Simulation summary

Within r2SCAN, InPbBi2 (space group #187) is found to have a magnetic moment of 0.00 μ_B/atom.

LiSr2BrO6 (space group #225) was studied in r2SCAN, where its theoretical density equals 5.14 g/cm^3 and its cohesive energy equals 3.96 eV atom⁻¹.